We ran transition-state theory on HSE06-D3(BJ)//r2SCAN+rVV10 on the reaction O-H* + O-InMe2* → (O)2InMe* + CH4 (later ligand exchange; following O-H* + InMe3 → O-InMe2* + CH4; the grafted In is bonded to one O and one OH of the surface) on hydroxylated wurtzite ZnO(0001), with 5.6 bridging OH per nm² (1.08 nm² cell) (remark: r2SCAN+rVV10 missed its lab check on barriers; may be largely strain; the polar slab has an unscreened field) and found that its log10 of the rate coefficient in s⁻¹ for the barrier crossing out of an intermediate at 100 °C is 0.6, its log10 of the rate coefficient in s⁻¹ for the barrier crossing out of an intermediate at 200 °C is 3.2, its log10 of the rate coefficient in s⁻¹ for the barrier crossing out of an intermediate at 300 °C is 4.9 and its log10 of the rate coefficient in s⁻¹ for the barrier crossing out of an intermediate at 400 °C is 6.1.